Simulation summary

| formula | space group | expt. | method | result |
|---|---|---|---|---|
| YPtSb | F-43m | - | r2SCAN+rVV10 | density 9.55 g/cc; energy relative to competing phases -169 meV per atom; E_coh per atom 5.76 eV per atom |
| LaH (lanthanum monohydride) | Fm-3m | - | DFT (PBEsol) | density 6.72 g/cc; electronic DOS g(EF) 0.42 per eV per atom |
| C3N3Cl3 (2,4,6-trichloro-1,3,5-triazine) | C2/c | - | the Bethe-Salpeter equation (on r2SCAN's bands) | total oscillator strength f_tot of the first bright exciton 0.20 per nm³; exciton energy difference E(S1) − E(T1) 254.7 meV; oscillator strength f of the lowest-energy bright exciton, maximized over light polarization 0.6 per nm³; BSE binding energy of the lowest singlet exciton 2.641 eV; E(first bright exciton) − E(S1) 282 meV |
| LiCaSb | P63mc | - | DFT (PBEsol) | average volume per atom 23.7 Å^3/atom |
| NaLiZnTe2 | P3m1 | - | r2SCAN meta-GGA | ε∞ 6.05 |
| Zr3Ga | P63/mmc | - | r2SCAN meta-GGA | density 6.90 g/cc; energy relative to competing phases 70 meV per atom; E_coh per atom 5.31 eV per atom; electronic DOS g(EF) 0.66 per eV per atom |
| Tl2BeCl4 | Pnma | - | r2SCAN+rVV10 | formation energy -1.48 eV per atom |
| NiAs-type BaO | P63/mmc | - | r2SCAN+rVV10 | average volume per atom 20.8 Å^3/atom |
| RbCaI3 | Cmcm | - | r2SCAN meta-GGA | average volume per atom 42.5 Å^3/atom |
| CsPd2Bi2 | I4/mmm | - | r2SCAN meta-GGA | average volume per atom 31.8 Å^3/atom |
| Sr3Cd3Sb4 | I-43d | - | r2SCAN+rVV10 | frequency of the softest optical mode at the Brillouin-zone center 31 cm^-1; top of the phonon spectrum at Γ with the LO–TO correction applied 161 cm^-1 |
| Ca2C2NCl | P21/m | - | r2SCAN meta-GGA | formation energy -1.13 eV per atom |
| NaLaO2 | I41/amd | - | HSE06 hybrid DFT | calculated min. direct gap 4.63 eV |
| LaBi3O4S2 | Amm2 | - | r2SCAN meta-GGA | average volume per atom 18.2 Å^3/atom |
| CaCoN | P42/mmc | - | r2SCAN meta-GGA | density 4.20 g/cc; energy relative to competing phases -21 meV per atom; E_coh per atom 4.58 eV per atom |
| Ti2NCl2 MXene | - | - | r2SCAN+rVV10 | calculated Eg 0.00 eV |
| KZrS2 | P63/mmc | - | r2SCAN meta-GGA | transport spin polarization (negative if minority spins dominate) 0.0 %; smallest principal plasma frequency 1.04 eV; largest plasma energy ħω_p along any direction 4.38 eV; product of bulk resistivity and electron mean free path 20.1 10⁻¹⁶ Ω m²; product of bulk resistivity and mean free path along the most favourable axis 13.8 10⁻¹⁶ Ω m²; ρλ along the worst axis 234.8 10⁻¹⁶ Ω m² |
| CsLiZnSe2 | I-4m2 | - | r2SCAN+rVV10 | density 4.77 g/cc; energy relative to competing phases -45 meV per atom; E_coh per atom 3.18 eV per atom |
| BaNbO2N | Ima2 | - | a calculation of effective masses (r2SCAN on HSE06's structure, without spin-orbit coupling) | average hole effective mass 0.36 m₀; electron density-of-states effective mass 0.52 m₀; minimum directional electron effective mass 0.12 m₀; electron effective mass in the heaviest direction 5.65 m₀; energy of the next band above the CBM at the same k-point, relative to the CBM 0.33 eV; valence-band DOS effective mass 0.67 m₀ |
| LiMnAs | P4/nmm | density 4.02 g/cm³ (LiMnP type, measured density) | r2SCAN+rVV10 | density 4.43 g/cc; E_coh per atom 3.41 eV per atom |
| URe3C | Pm-3m | - | r2SCAN meta-GGA | bandwidth of hyperbolic dispersion 0.00 eV; C*ab 1; CIELAB lightness 82; a* (+ red, − green) -1; CIELAB yellow-blue coordinate b* 1; lowest principal plasma energy 4.44 eV |
| Ba3La2Ge3 | P63/mcm | - | DFT (PBE) | formation energy -0.53 eV per atom |
| GeI3F | R3m | - | r2SCAN+rVV10 | ε(0) 4.5 |
| PbCN2 | Pnma | - | r2SCAN meta-GGA | ε∞ 5.75 |